Task: estimate the DFT-PBEsol result for Zn4RhSc in F-43m.
Answer: lowest zone-center optical phonon frequency (negative if imaginary) 93.83 cm-1 and double refraction (ne − no) 0.000

Q: What does evGW0@r2SCAN give for CuNa5Sb2 in R-3m?
A: The theoretical band gap is 1.1 eV.

Task: estimate the DFT-r2SCAN result for Pt2TaScCa in I-4m2.
Answer: phonon resistivity ρph perpendicular to c at room temperature 32.43 micro-ohm cm, phonon-limited electrical resistivity ρc at room temperature 29.99 micro-ohm cm, electron-phonon mass enhancement parameter λ 0.253 and electronic mean free path at room temperature 10.39 nm

Task: estimate the PET-OMAD-S (machine-learned potential) result for InB3P4 in R3m (at 10 GPa) (remark: without LO-TO splitting).
Answer: highest phonon wavenumber at q = 0 (without LO–TO splitting) 835 cm-1

Q: What does BLYP give for Al2In2PSb3 in P3m1?
A: The theoretical band gap is 0.0 eV.

Task: estimate the DFT-PBEsol result for InZnY2 in P4/mmm (remark: without LO-TO splitting).
Answer: highest phonon wavenumber at q = 0 (without LO–TO splitting) 155 cm-1

Q: What does DFT-HSE06 give for Bi2Zn2KRb in P-3m1?
A: The theoretical band gap is 0.0 eV.

Task: estimate the HSE12 result for Mo5ZrC6 in P4/mmm.
Answer: theoretical band gap 0.0 eV

Task: estimate the HISS result for ordered SrGa1.5Al0.5 in P-6m2.
Answer: volume per atom 26 A^3/atom

Q: What does DFT-r2SCAN give for Ga2Sc2AlN5 in R3m?
A: The volume per atom is 10 A^3/atom.

Task: estimate the DFT-HSE06 result for K3RbN4F2 in Cm (under 5 GPa).
Answer: volume per atom 17 A^3/atom

Task: estimate the PBEsol on HSE06 bands with spin–orbit coupling result for r-BN in R3m.
Answer: mobility of holes parallel to the basal plane at room temperature 199.9 cm²/(V s), c-axis μp at room temperature 27.32 cm²/(V s), μp (∥ strained plane, avg., 300 K) 199.9 cm²/(V s) and 300 K hole mobility in the direction normal to the strained plane 27.32 cm²/(V s)
Experiment gives BN (cubic, F-43m) a hole mobility of 500 cm²/(V s) (300 K) and a hole mobility of 500 cm²/(V s) (5e+18 carriers per cm³, Hall mobility, p-type).

Q: What does DFT-HSE06 give for InZnBa in C2/m?
A: The theoretical band gap is 0.0 eV.

Q: What does optB88-vdW give for Zn2Si in R-3m?
A: The volume per atom is 17 A^3/atom.

Q: What does DFT-r2SCAN give for half-Heusler IrTaGe (+2.4% biaxial strain in (110), no Poisson relaxation)?
A: The strain energy is 29.64 meV atom⁻¹ and the mean in-plane stress (negative in compression) is 10.57 GPa.

Task: estimate the DFT-r2SCAN result for GaAl6BN8 in P-4m2 (+2% biaxial strain in the (001) plane, other dimensions held).
Answer: strain energy 11.45 meV atom⁻¹ and mean in-plane stress (negative in compression) 9.287 GPa

Task: estimate the vdW-DF2 result for Cu2TeI3Br3 in P1 (remark: doubtful).
Answer: harmonic average of the effective mass of holes over crystal directions 0.795 mₑ

Task: estimate the PET-OMAD-S (machine-learned potential) result for MoSiSb in I4mm.
Answer: bulk modulus 148 GPa

Task: estimate the HISS result for WVO5 in P4/n (remark: doubtful).
Answer: harmonic average of the effective mass of holes over crystal directions 4.073 mₑ

Task: estimate the r2SCAN+rVV10 result for CdGe2Cl6 in C2/m.
Answer: electron effective mass m* 0.69 mₑ

Task: estimate the DD-RSH-CAM result for Zn4Cd2SeS5 in P1 (under uniaxial strain of +2% in the [001] direction).
Answer: theoretical band gap 3.2 eV

Task: estimate the DFT-PBEsol result for Hg2STe in P3m1 (remark: without LO-TO splitting).
Answer: highest phonon wavenumber at q = 0 (without LO–TO splitting) 264 cm-1

Q: What does optPBE-vdW give for AgLaMg2 in F-43m?
A: The single-crystal elastic constant C44 is 19.77 GPa, the Poisson's ratio (Voigt–Reuss–Hill average) is 0.338, the speed of sound (longitudinal, polycrystalline) is 3.680 km/s, the transverse acoustic velocity vT in polycrystalline form is 1.823 km/s and the elastic-constant Debye temperature TD is 208.6 K.

Q: What does DFT-HSE06 give for PdNi2Ir3Sc6 in Cmmm?
A: The heat of formation is -1.0 eV per atom.

Q: What does BEEF-vdW give for Hf2SeS in Imma?
A: The elastic-constant Debye temperature TD is 267.3 K.

Q: What does DFT-PBEsol give for Ni2CuIn in P4/mmm?
A: The mean density of states in a window of roughly ±0.2 eV centred on EF is 0.346 states/eV per atom, the modulus of rigidity (Hill average) is 71.58 GPa, the VRH-averaged elastic modulus E is 187.8 GPa, the free-carrier plasma energy averaged over all directions is 4.392 eV, the basal-plane Drude plasma energy ħω_p is 3.799 eV and the c-axis Drude plasma frequency is 5.386 eV.

Task: estimate the DFT-HSE06 result for LaPtGe2Si in I4mm (remark: doubtful: it includes the strain energy of another functional's geometry).
Answer: heat of formation -0.9 eV per atom

Q: What does DFT-r2SCAN give for CoB in P-6m2 (on the lattice of RuB)?
A: The lowest zone-center optical phonon frequency (negative if imaginary) is 330.5 cm-1.

Task: estimate the optB88-vdW result for AgLaO in P4/nmm.
Answer: theoretical band gap 0.0 eV

Task: estimate the DFT-PBEsol result for RuMn2C6As6 in P-31m.
Answer: lowest zone-center optical phonon frequency (negative if imaginary) 12.96 cm-1

Q: What does MS1 give for RhRbS2 in R3m?
A: The heat of formation is -0.8 eV per atom.

Task: estimate the M06-SX result for Cs2H2FCl3 in Fmm2 (under uniaxial strain of +1.2% in the [100] direction).
Answer: theoretical band gap 6.1 eV